{"compound": "Mn substituting for Ru at the Σ3 (112)[1-10] symmetric tilt grain boundary in CsCl-type RuAl", "system": "substituting on the most compressed Ru site, one solute atom per 0.87 nm²", "method": "r2SCAN meta-GGA", "remark": "not checked against measurements; the host has moments that may be an artifact", "E_seg relative to a substitutional site in bulk RuAl (negative if bound) [eV]": 0.21}
{"compound": "amorphous Ga-Zn oxide (Ga:Zn = 1:2)", "system": "Zn atom (bonded to 4 O; 2.32 Å from the defect) at interstitial H (charge -1; as H on metal; nearest metals Ga at 1.5 Å, Zn at 2.2 Å, Zn at 2.3 Å, Zn at 2.9 Å and Zn at 3.4 Å)", "method": "LAK on r2SCAN geometries", "remark": "such values missed their lab check; a learned potential made the glass; usually not the lowest form at this charge; the sign means little, as η is near 1", "C_Q(⁶⁷Zn) [MHz]": 21.4}
{"compound": "gas-phase reaction TiF4 + CH3OH → Ti(CH3O)F3 + HF", "method": "ωB97M-V//ωB97X-D3(BJ)", "κ_Eck at 100 °C for the highest-lying TS": 1.2, "κ_Eck at 200 °C for the highest-lying TS": 1.1, "κ_Eck at 300 °C for the highest-lying TS": 1.1, "κ_Eck at 400 °C for the highest-lying TS": 1.1}
{"compound": "I loss from adsorbed MoNI to give MoN* and I* on β-Mo2N(001) with Mo/N termination", "method": "harmonic transition-state theory on RPBE//rev-vdW-DF2", "log10 of the forward rate coefficient in s⁻¹ at 200 °C": 8.3, "log10 of the forward rate coefficient in s⁻¹ at 300 °C": 9.2, "log10 of the forward rate coefficient in s⁻¹ at 400 °C": 9.9, "log10 of the reverse rate constant in s⁻¹ at 300 °C, per site at unit coverages": 13.1}
{"compound": "the aqueous cleavage of the B-O bond of [B(OH)3-OSiH3]⁻ (a cluster model of borosilicate glass) by water (helped by H3PO4)", "system": "3 further explicit waters, etchant at 1 mol/L, dissociative path", "method": "LC-ωPBE-D3(BJ)/SMD//B3LYP-D4", "remark": "this method missed its lab check", "G(reactant complex) − G(separated reactants) at 25 °C [kJ/mol]": -20.7, "Gibbs energy of the first transition state relative to the separated reactants (B-O breaks and 2 H transfers, 25 °C) [kJ/mol]": -3.3, "Gibbs free energy of the intermediate (bond cleaved, nothing in its place) relative to the separated reactants at 25 °C [kJ/mol]": -35.3, "G_rel(TS2) at 25 °C (B–O bond making, isolated reactants = 0) [kJ/mol]": 10.9, "Gibbs free energy change from the separated reactants to the product complex at 25 °C [kJ/mol]": 1.3}
{"compound": "a-InGaZnO4 obtained at a quenching rate of 3 K ps⁻¹", "system": "O atom (bonded to 2 In and 1 Ga at 1.83 to 2.15 Å), defect-free quenched configuration #7", "method": "r2SCAN with semicore states", "remark": "such values missed their lab check; a learned potential made the glass", "¹⁷O QCC (C_Q) [MHz]": 4.61}
{"compound": "P6_3mc GaN with a substitutional Si_Ga concentration of 9.2×10²⁰ cm⁻³ (2.08% of Ga sites)", "system": "non-SOC calculation, ordered array of neutral impurities, host at its undoped r2SCAN lattice constants", "method": "r2SCAN meta-GGA", "remark": "the same calculation in HSE06 missed its lab check", "calculated band gap change of the undoped host at the same electron concentration in a jellium background [eV]": -0.017, "optical gap widening in a charged cell of the undoped host with as many extra electrons and a uniform positive background [eV]": 1.316, "m*_opt (undoped host + jellium, same electron concentration) [m0]": 0.419, "unscreened plasma frequency of the undoped host with the same number of electrons in a jellium background [eV]": 1.73}
{"compound": "reaction SiH2Cl2* → SiH2Cl* + Cl* on Si-terminated CoSi2(111) precovered with 6.3 CH2CHCH2 per nm²", "system": "surface cell area 1.12 nm²", "method": "RPBE//rev-vdW-DF2", "remark": "not checked against measurements; the surface itself rearranges; the layer rearranges into a higher form than its reference, and a lower one may exist; the search may have missed a lower arrangement of the layer", "reaction energy E_rxn, non-interacting separate adsorbates [eV]": 1.24}
{"compound": "amorphous ternary oxide containing indium and zinc in a mole ratio of 1 to 1", "system": "Zn atom (bonded to 4 O at 1.92 to 2.05 Å) (the lower in coupling of 2 such), defect-free quenched configuration #2", "method": "r2SCAN with semicore states", "remark": "such values missed their lab check; a learned potential made the glass", "C_Q(⁶⁷Zn) [MHz]": -22.7}
{"compound": "aqueous reaction HOOCCOOH + Sn(OH)3(OIn(OH)2(H2O)) → Sn(OH)3(OC(O)(C(O)(OH))) + In(OH)3(H2O)", "system": "1 mol dm⁻³ in pure water, undissociated forms, no explicit solvent", "method": "ωB97M-V/C-PCM//B3LYP-D4", "remark": "checked against only a few measurements", "free-energy change ΔG from reactants to products at 25 °C [kJ/mol]": 0.5}
{"compound": "Si0.5Ge0.5(100)-(2×1), with one H on each dimer atom", "system": "band of the antisymmetric C-H stretch of CH3 bonded to N (the lower in wavenumber of 2 such; 9 modes per cell) at the reacting site after the step Si-H* + Hf(NMe2)4 → Si-Hf(NMe2)3* + HNMe2, 1.2 nm² cell", "method": "r2SCAN+rVV10", "remark": "one random arrangement of the alloy; the product may have lower forms", "bond length averaged over the stretching bonds [Å]": 1.101, "bond-projected interatomic force constant in Cartesian coordinates [eV/Å²]": 27.5}
{"compound": "clean (110) facet of W", "system": "reaction HfCp(NMe2)3 → C11H22HfN3* + H* (by C-H scission; HfCp(NMe2)3 = (cyclopentadienyl)tris(dimethylamido)hafnium) at a full inhibitor layer of aniline (bound by aniline → C6H6N* + ½ H2; 2.0 per nm²), 1.48 nm² periodic slab, gas held at 10 Pa", "method": "transition-state theory on rev-vdW-DF2//r2SCAN+rVV10", "remark": "not checked against measurements; with estimated vibrations", "log10(k_−1/s⁻¹) for the reverse step at 250 °C": 6.4, "lg of the reactive collision probability at the surface at 250 °C": -7.5}